Calculations on AgSn$_{2}$ (R$\bar{3}$m) with DFT-PBEsol yield a DOS near E$_{F}$ (about ±0.2 eV) of 0.526 states/eV per atom, a direction-averaged ω$_{p}$ of 8.273 eV, a bare in-plane plasma frequency ω$_{p}$,ab of 8.392 eV, a bare c-axis plasma frequency ω$_{p}$,c of 8.032 eV, a direction-averaged resistivity scaling figure of merit (ρ$_{0λ}$) of 8.755 10⁻¹⁶ Ω m² and a basal-plane ρλ of 8.526 10⁻¹⁶ Ω m². With DFT (r2SCAN), we obtain for Ca2AgGa (P4/mmm) a DOS near E$_{F}$ (about ±0.2 eV) of 0.603 states/eV per atom, a direction-averaged ω$_{p}$ of 5.885 eV, a bare in-plane plasma frequency ω$_{p}$,ab of 6.023 eV, a bare c-axis plasma frequency ω$_{p}$,c of 5.599 eV, a direction-averaged resistivity scaling figure of merit (ρ$_{0λ}$) of 11.12 10⁻¹⁶ Ω m² and a basal-plane ρλ of 10.56 10⁻¹⁶ Ω m². Calculations on Ir$_{5}$Pt (Cmmm) with hybrid DFT (HSE06) yield a DOS near E$_{F}$ (about ±0.2 eV) of 0.776 states/eV per atom. With MN15-L, we obtain for HfNb2Si2C5 (R3m) (remark: doubtful: the average over energy may be far from the value at the Fermi level itself, and can even change the other way) a DOS near E$_{F}$ (about ±0.2 eV) of 0.353 states/eV per atom.